Computed values

Calculations on ScRh3Ir2 (space group R-3m, no. 166) with r2SCAN meta-GGA yield a magnetic moment of 0.0 μ_B/atom.
With r2SCAN meta-GGA, we obtain for YPd2Ge2 (space group I4/mmm) a magnetic moment of 0.0 μ_B/atom.
Calculations on Li2PdAg2 (space group P4/mmm) with r2SCAN meta-GGA yield a magnetic moment of 0.0 μ_B/atom.
With r2SCAN meta-GGA, we obtain for ordered Na0.5Li2.5As (space group R-3m, no. 166) a magnetic moment of 0.0 μ_B/atom.
Calculations on Ba2CaTi3O9 (space group Cmm2, no. 35) with r2SCAN meta-GGA yield a magnetic moment of 0.0 μ_B/atom.
Calculations on ScZrTc (space group P4/mmm, no. 123) with r2SCAN+rVV10 (remark: the magnetic order is undecided) yield a magnetic moment of 0.0 μ_B/atom.
Calculations on YPt2In (space group P63/mmc) with r2SCAN meta-GGA yield a magnetic moment of 0.0 μ_B/atom.
Calculations on Sc3Ru (space group I-42m) with r2SCAN meta-GGA yield a magnetic moment of 0.1 μ_B/atom.
With r2SCAN+rVV10, we obtain for K2Ba2Pt (space group P3m1, no. 156) a magnetic moment of 0.0 μ_B/atom.
With r2SCAN meta-GGA, we obtain for NaBa2Mg2Sb2As (space group P6_3/mmc, no. 194) a magnetic moment of 0.0 μ_B/atom.
Calculations on Ca4AsCl5 (space group Cmmm, no. 65) with r2SCAN meta-GGA yield a magnetic moment of 0.0 μ_B/atom.
With r2SCAN+rVV10, we obtain for Ac2CdSe4 (space group Fd-3m, no. 227) a magnetic moment of 0.0 μ_B/atom.
Calculations on Li2Be3Si (space group P6_3/mmc, no. 194) with r2SCAN meta-GGA yield a magnetic moment of 0.0 μ_B/atom.
With r2SCAN meta-GGA, we obtain for Ti2TaN3 (space group P-3m1) a magnetic moment of 0.0 μ_B/atom.
With r2SCAN meta-GGA, we obtain for Y3RhAu (space group R3) a magnetic moment of 0.0 μ_B/atom.
Calculations on PdTl2 (space group I4/mcm, no. 140) with DFT (PBEsol) yield a magnetic moment of 0.0 μ_B/atom.
Calculations on Sc2Zr4Ir3Al (space group P4/mbm, no. 127) with r2SCAN meta-GGA yield a magnetic moment of 0.0 μ_B/atom.
With r2SCAN meta-GGA, we obtain for LiTbW2O8 (space group P1, no. 1) (remark: 4f moments left out) a magnetic moment of 0.0 μ_B/atom.
Calculations on Mg2V2O7 (space group C2/m) with r2SCAN meta-GGA yield a magnetic moment of 0.0 μ_B/atom.
Calculations on Cu3PSe4 (space group Pmn21) with HSE06 hybrid DFT yield a magnetic moment of 0.0 μ_B/atom.
With r2SCAN meta-GGA, we obtain for LaNiAl4Ge2 (space group R-3m) a magnetic moment of 0.0 μ_B/atom.
With HSE06 hybrid DFT, we obtain for Ba4Hf3PoO12 (space group R-3, no. 148) a magnetic moment of 0.0 μ_B/atom.
With r2SCAN meta-GGA, we obtain for Rb2LiH2(BH4) (space group P-4m2, no. 115) a magnetic moment of 0.0 μ_B/atom.
With r2SCAN+rVV10, we obtain for ZrSnS4 (space group P-3m1, no. 164) a magnetic moment of 0.0 μ_B/atom.
Calculations on Ba2CdAs2 (space group Ibam, no. 72) with r2SCAN+rVV10 yield a magnetic moment of 0.0 μ_B/atom.
With DFT (PBEsol), we obtain for MgCuIn (space group P6_3/mmc, no. 194) a magnetic moment of 0.0 μ_B/atom.
Calculations on IrGeAs3 (space group P21) with r2SCAN meta-GGA yield a magnetic moment of 0.0 μ_B/atom.
Calculations on Na4Pt3 (space group P4/mmm, no. 123) with r2SCAN meta-GGA yield a magnetic moment of 0.0 μ_B/atom.
Calculations on Cs3K2ThP3 (space group P-1, no. 2) with r2SCAN+rVV10 yield a magnetic moment of 0.0 μ_B/atom.
Calculations on NbTeSe (space group P3m1, no. 156) with vdW-DF3-opt2 yield a magnetic moment of 0.0 μ_B/atom.
With r2SCAN meta-GGA, we obtain for RbHSeO3 (space group P-1, no. 2) a magnetic moment of 0.0 μ_B/atom.
Calculations on V3PN (space group Cmcm, no. 63) with r2SCAN+rVV10 yield a magnetic moment of 0.0 μ_B/atom.